{"formula": "InBa₃As₃", "sg": "Pnma", "xc": "DFT (r2SCAN)", "bulk modulus B_0 [GPa]": 33}
{"formula": "V₂CrTe₃", "sg": "P6₃22", "xc": "r²SCAN+rVV10", "formation energy per atom [eV per atom]": -0.5}
{"formula": "boron oxide (B₂O₃)", "sg": "Pbcn", "xc": "hybrid DFT (HSE06)", "theoretical E_g [eV]": 10.6, "measured": "B2O3 (α, hexagonal, P3121): band gap 9.0 eV"}
{"formula": "iridium monoboride (IrB)", "sg": "P-6m2", "xc": "DFT (r2SCAN)", "theoretical density [g/cm³]": 15.67, "decomposition energy (negative if stable) [meV/atom]": 46, "cohesive energy (E_coh) [eV per atom]": 6.87, "density of states at the Fermi level [per eV per atom]": 0.41}